{"formula": "Zr2Y2O7", "sg": "C2/m, monoclinic", "case": "evaluated at temperature T = 300 K", "xc": "r2SCAN", "κ_L [W m⁻¹ K⁻¹]": 4.4, "lattice thermal conductivity without isotope scattering [W m⁻¹ K⁻¹]": 4.4, "lattice thermal conductivity of a polycrystal with 100 nm grains [W m⁻¹ K⁻¹]": 3.2, "thermal diffusivity of the lattice [mm²/s]": 2.2, "C_V/V [MJ/(m³ K)]": 2.00, "heat-capacity-weighted anharmonic phonon linewidth as a percentage of frequency": 4.0}
{"formula": "NaBr·2H2O", "sg": "P2_1/c, monoclinic", "xc": "r2SCAN+rVV10 and r2SCAN", "Frohlich constant for electrons": 2.98, "conduction-band polaron binding energy [meV]": 114, "e⁻ polaron eff. mass [m₀]": 0.79, "average longitudinal optical (LO) phonon energy [meV]": 37}